Simulation summary

At the PBE level, Sr$_2$MgReO$_6$ (Fm$\bar{3}$m) ([001], [110] shear strain component = +1.2%) shows a N(E) within ~0.2 eV of E$_F$ of 0.368 states/eV per atom, a spin polarisation in the vicinity of the Fermi level of 75.78 %, a maximum local spin moment of 0.734 μ_B, an elastic strain energy of 0.436 meV atom⁻¹ and a shear stress of 0.929 GPa.